DFT results

formula	space group	case	method	result	observed
BaAu₂Bi₂	P2₁/m	-	PBE, from the Fermi surface	average plasma frequency ωp 3.47 eV	-
CsNbF₆ (cesium hexafluoroniobate(V))	R3̄	-	G0W0@r²SCAN	minimum over k of Ec(k) − Ev(k) in r2SCAN-based G0W0 10.01 eV; r2SCAN-based G0W0 direct–fundamental gap difference 0.02 eV	-
defect chalcopyrite mercury selenogallate	-	-	r2SCAN	optical dielectric constant 7.53; lowest optical phonon frequency ω_opt(Γ) 48 cm^-1; highest Γ-point phonon frequency including LO–TO splitting 268 cm^-1	-
Y₂InSi₂	P4/mbm	-	r²SCAN, from the optical spectrum	plasma frequency of the conduction electrons 3.65 eV	-
Ti₂PTe₂	R3̄m	-	PBEsol	electrical resistivity of a square nanowire 8 nm wide at 300 K 54.7 μΩ cm	-
HfSeS	R3m	-	a fit to the RPA's screening (on r²SCAN's bands)	range-separation parameter μ 1.28 Å⁻¹	-
Ba₂MoO₅	P4mm	-	optB86b-vdW	heat of formation -2.70 eV per atom	-
SrPdH₂	P4/mbm	-	r2SCAN	bulk resistivity at room temperature 26.6 μΩ cm	-
Sr3Ga2TiO8	Pca21	-	r2SCAN	V/N 12.8 Å³/atom	-
BaCuBiSb	I4/mmm	-	r2SCAN	net magnetic moment μ 0.00 Bohr magnetons per atom	-
Li₂BaGeS₄	I4̄2m	-	r2SCAN	V/N 22.6 Å³/atom	-
Pt₄ZnAlSi	P4/mmm	-	PBEsol	resistivity of a square wire of width 8 nm at 300 K, including spin-orbit coupling 12.4 μΩ cm	-
TlBiF₄	P2₁/m	-	HSE06	calculated minimum direct energy gap 4.93 eV	-
RbMg₂BiTe	I4mm	temperature: 300	r²SCAN+rVV10	r2SCAN BTE mean free path Λ50 at 50% thermal conductivity accumulation at 300 K 16.6 nm	-
Bi2MgI2	P-3m1	-	r²SCAN+rVV10	heat of formation -0.69 eV per atom	-
HfZr5	P-62m	-	r2SCAN	net magnetic moment μ 0.00 Bohr magnetons per atom	-
Y₂PaNH₄	R3m	-	PBEsol, quasi-harmonic to first order	average linear thermal expansion coefficient at 300 K (PBEsol) 6.8 ppm/°C; average linear thermal expansion coefficient from 300 to 1000 K calculated with PBEsol 10.2 ppm/°C; PBEsol Grüneisen parameter γ at 300 K 1.21	-
Sr4Pt4SiP3	R3	-	phonons alone in r²SCAN, at 300 K	300 K mean free path of conduction electrons 1.7 nm	-
CsBeI₃	R3m	-	r2SCAN	clamped-ion permittivity ε∞ computed with the r2SCAN functional 3.03	-
YRh₂B₆	Immm	-	r2SCAN	heat of formation -0.42 eV per atom	-
SrBr₂ (strontium dibromide)	Pnnm	-	r²SCAN+rVV10	heat of formation -2.37 eV per atom	SrBr2 (P4/n): formation enthalpy -717.6 kJ/mol (298 K)
LaSnSbO6	R3	-	an optimally tuned hybrid with spin-orbit coupling	calculated band gap 3.85 eV	-
CsRuAs	P4/nmm	-	r2SCAN	heat of formation -0.45 eV per atom	-
LuBiTe	P4/nmm	-	r²SCAN+rVV10	crystal density 9.99 g/cm³; energy relative to competing phases 49 meV atom⁻¹; cohesive energy per atom 4.23 eV per atom; density of states at the Fermi level 0.14 per eV per atom	-